Computed values

Calculations on C2H9B3Cl2N4 in P-1, #2 with r²SCAN+rVV10 shifted to the HSE06 gap yield a refractive index at 589 nm in a direction 45° from the b axis of 1.63, a refractive index for 589 nm light polarised at an angle of 43° to the a-axis of 1.64 and a principal refractive index at 589 nm (axis inclined 19° to c) of 1.70.
With r2SCAN, we obtain for Sr2Ir3AgGe4 in P-4m2 a L* of 79, an a* of -1, a CIELAB b* (+ yellow, − blue) of 10 and a C*ab of 10.
Calculations on C18H18OSi in P21 with r²SCAN+rVV10 shifted to the HSE06 gap yield a refractive index for 589 nm light polarised at an angle of 7° to the a-axis of 1.72, an index of refraction along b at a wavelength of 589 nm of 1.94 and a refractive index n for 589 nm light polarised almost normal to the a–b plane of 1.97.
With r2SCAN, we obtain for Ga6 Mg12 Sn1 in R-3, #148 a 4s-projected local density of states at the Fermi level per eV per gallium atom of 0.10, a 4p-projected local density of states at the Fermi level per eV per gallium atom of 0.46, a 5s-projected local density of states at the Fermi level per eV per tin atom of 0.063 and a 5p-projected local density of states at the Fermi level per eV per tin atom of 0.34.
Calculations on Bi2 Cu1 K1 S4 in Cmc2_1, #36 with r2SCAN yield an average Bader volume of K of 21.4 Å³, an average Bader volume of Bi of 22.3 Å³, an average Bader volume of Cu of 14.4 Å³ and an average Bader volume of S of 29.7 Å³.
Calculations on AgNiPuO6 in P-31c with r²SCAN+U yield a Js of 0.11 T and a spin polarization at EF of -16 %.
With r2SCAN, we obtain for La5 Pt2 Rh2 in Cmce, #64 a 5d-projected local density of states at the Fermi level per eV per lanthanum atom of 0.60, a 4f-projected local density of states at the Fermi level per eV per lanthanum atom of 0.066, a 4d-projected local density of states at the Fermi level per eV per rhodium atom of 0.13 and a 5d-projected local density of states at the Fermi level per eV per platinum atom of 0.090.
Calculations on K1 Np1 Po2 in R-3m, #166 with r²SCAN+rVV10 yield a volume per atom of 39.3 Å^3/atom.